When the gas-phase reaction HfCp2Cl2 + SiH(NH2)3 → HfHCp2Cl + SiCl(NH2)3 (second reactant: a molecular model of a hydride on nitride; surface modeled: silicon nitride) is calculated with ωB97X-D3(BJ), the newly formed Hf–H bond distance in product 1 is 1.83 Å, the Mayer bond order of the first product's new hafnium–hydrogen bond is 0.95, the q_Hirshfeld(Hf) in product 1 is 0.45 e, the newly formed Si–Cl bond distance in product 2 is 2.07 Å, the Mayer bond order of the new Si-Cl bond in the second product is 1.10 and the q_Hirshfeld(Si) in product 2 is 0.44 e.
We ran r²SCAN+rVV10 on the etch step (*Si)3Si(CH3) + H2O(g) → (*Si)2Si(CH3)(OH) + *SiH (H2O breaking the Si-Si back bond) on Si(111), with one CH3 on each top Si atom (1.15 nm² cell) and found that its Si-O distance at the transition state (a bond that the reaction forms) is 1.85 Å, its Si-H distance at the transition state (a bond that the reaction forms) is 1.81 Å, its oxygen–hydrogen separation in the transition state for the bond that breaks is 1.10 Å, its scissile Si–Si bond length in the transition-state geometry is 3.16 Å and its TS imaginary frequency (lower bound) is 444 1/cm.